| Crystal | Symmetry | Theory | Lowest zone-center optical phonon frequency (negative if imaginary) [cm^-1] |
|---|---|---|---|
| Cu2ThSb2 | P-3m1 | PET-OMat-S (machine-learned potential) | 28.08 |
| V₅Pt | Cmmm | MACE-MPA-0 (machine-learned potential) | 110.2 |